| compound | case | functional | remark | result |
|---|---|---|---|---|
| 3-atom Mo cluster adsorbed on Cl-passivated Si(100)-2×1, one Cl bonded to every dimer atom | putative global minimum, including any reaction with the surface | rev-vdW-DF2 | the same calculation in r2SCAN+rVV10 missed its lab check; an atom lies within the surface; includes the cost of raising sunken adatoms to the surface; it reacts with the surface, and a lower structure may well be missing | energy released per atom when isolated adatoms aggregate into the cluster (positive if exothermic) 1.42 eV |
| Sb_5/α-cristobalite SiO2(101) with 4.9 single Si–OH groups per nm² | lowest-energy isomer identified, without surface reaction | r2SCAN+rVV10 | this method missed its lab check | energy released per atom when isolated adatoms aggregate into the cluster (positive if exothermic) 2.06 eV; E_(N−1) + E1 − EN (adsorbed clusters and isolated adatom) 1.50 eV; mean adsorption energy per atom relative to free atoms (positive = exothermic) 2.25 eV; fragmentation energy into adsorbed clusters of 3 and 2 atoms 2.33 eV |
| W_5 cluster on fluorinated α-Al2O3(0001) (15.3 bridging F/nm²) | lowest-energy isomer identified, without surface reaction | rev-vdW-DF2 | the same calculation in r2SCAN+rVV10 missed its lab check; rests on an intact structure that is metastable against reacting with the surface | energy released per atom when isolated adatoms aggregate into the cluster (positive if exothermic) 4.56 eV; E_(N−1) + E1 − EN (adsorbed clusters and isolated adatom) 6.50 eV; formation energy per atom relative to the bulk metal 4.02 eV; mean adsorption energy per atom relative to free atoms (positive = exothermic) 4.71 eV; fragmentation energy into adsorbed clusters of 3 and 2 atoms 6.95 eV |
| Cu_4 on clean Ti-terminated TiN(111) | lowest-energy isomer identified, without surface reaction | r2SCAN+rVV10 | this method missed its lab check; the program warned about an electronic state; the slab's magnetism may be an artefact | energy released per atom when isolated adatoms aggregate into the cluster (positive if exothermic) 0.27 eV; E_(N−1) + E1 − EN (adsorbed clusters and isolated adatom) 0.34 eV; formation energy per atom relative to the bulk metal 0.05 eV; mean adsorption energy per atom relative to free atoms (positive = exothermic) 4.08 eV; fragmentation energy into adsorbed clusters of 2 and 2 atoms 0.51 eV |
| a 5-atom Sn cluster on bare cubic TaN(100), distorted | lowest form found, unreacted with the surface | RPBE | the same calculation in r2SCAN+rVV10 missed its lab check; a soft, vacancy-free slab, unlike the real crystal | energy released per atom when isolated adatoms aggregate into the cluster (positive if exothermic) 0.13 eV; E_(N−1) + E1 − EN (adsorbed clusters and isolated adatom) 0.40 eV; mean adsorption energy per atom relative to free atoms (positive = exothermic) 2.79 eV; fragmentation energy into adsorbed clusters of 3 and 2 atoms 0.57 eV |
| Cu_4 on 2D hexagonal BN (monolayer) | lowest-energy isomer identified, without surface reaction | GGA-PBEsol | the same calculation in r2SCAN+rVV10 missed its lab check | energy released per atom when isolated adatoms aggregate into the cluster (positive if exothermic) 1.57 eV; E_(N−1) + E1 − EN (adsorbed clusters and isolated adatom) 2.47 eV; formation energy per atom relative to the bulk metal 2.03 eV; mean adsorption energy per atom relative to free atoms (positive = exothermic) 2.04 eV; fragmentation energy into adsorbed clusters of 2 and 2 atoms 1.43 eV |
| Ta_6/m-HfO2(-111) (clean surface) | lowest-energy isomer identified, without surface reaction | r2SCAN+rVV10 | this method missed its lab check; rests on an intact structure that is metastable against reacting with the surface | energy released per atom when isolated adatoms aggregate into the cluster (positive if exothermic) 2.49 eV; E_(N−1) + E1 − EN (adsorbed clusters and isolated adatom) 2.82 eV; fragmentation energy into adsorbed clusters of 4 and 2 atoms 3.65 eV |
| cluster of 4 Pt atoms on Ru(0001) | lowest-energy isomer identified, without surface reaction | GGA-PBEsol | the same calculation in r2SCAN+rVV10 missed its lab check; a larger cell may hold a lower, longer shape | energy released per atom when isolated adatoms aggregate into the cluster (positive if exothermic) 0.32 eV; E_(N−1) + E1 − EN (adsorbed clusters and isolated adatom) 0.34 eV; formation energy per atom relative to the bulk metal 0.26 eV; fragmentation energy into adsorbed clusters of 2 and 2 atoms 0.67 eV |
| a 5-atom Al cluster on monolayer MoS2 | lowest form found, unreacted with the surface | r2SCAN+rVV10 | this method missed its lab check; a larger cell may hold a lower, longer shape | energy released per atom when isolated adatoms aggregate into the cluster (positive if exothermic) 0.71 eV; E_(N−1) + E1 − EN (adsorbed clusters and isolated adatom) 0.97 eV; formation energy per atom relative to the bulk metal 1.50 eV; mean adsorption energy per atom relative to free atoms (positive = exothermic) 2.24 eV; fragmentation energy into adsorbed clusters of 3 and 2 atoms 1.99 eV |